Ba/Nb co-doped orthorhombic Pbcn Hf0.5Zr0.5O2 with 6.25% Ba and 12.5% Nb on the cation sites, cell and ions relaxed to zero stress, single Hf13Zr13Nb4Ba2O64 SQS cell
functional: r2SCAN+rVV10
mean qB(Nb): 2.88 e
mean qB(Hf): 2.73 e
mean qB(Zr): 2.69 e
mean qB(Ba): 1.57 e
mean qB(O): -1.33 e